First-principles data

At the r²SCAN+rVV10//rev-vdW-DF2 level, the reaction AlH(Me-amd)* → Al(Me-amd)* + H* on Ru(0001) (Me-amd: N,N'-dimethylacetamidinate) (remark: this method puts whole depositions too far uphill) shows a ΔE of reaction with adsorbates at infinite separation of -0.18 eV.
According to r2SCAN meta-GGA, the Vac<sub>O</sub>–Nb<sub>Hf</sub> pair in m-HfO<sub>2</sub> (O site in a shell of 4 Hf, mean radius 2.20 Å, charge states 0 and -1 with net moments of 1 μB and 2 μB respectively) has a configuration coordinate displacement ΔQ for the 0/-1 transition of 1.57 amu^½ Å and a largest atomic displacement between the 0 and -1 charge states of 0.11 Å.
According to HSE06 on r²SCAN geometries, an In atom (bonded to 6 O; 2.63 Å from the defect) at interstitial H (charge +1; as a hydroxyl; nearest metals Zn at 2.4 Å, In at 2.5 Å, Zn at 2.5 Å, In at 2.6 Å and In at 2.6 Å) in amorphous In-Ga-Zn-O (In:Ga:Zn = 4:2:3) (remark: such values missed their lab check, which had only other elements; a learned potential made the glass) has a ¹¹⁵In NMR quadrupolar coupling parameter C_Q of -144 MHz.
At the rev-vdW-DF2 on r²SCAN+rVV10 geometries level, one Cl2 molecule on free-standing graphene with a six-atom hole (one ring) whose 6 rim atoms are replaced by O (remark: r2SCAN+rVV10 missed its lab check on the few such cases measured) shows a physisorption binding energy E<sub>b</sub> (negative for a bound state) of -0.256 eV and an energy at the minimum within the aperture relative to the separated gas and sheet of 0.223 eV.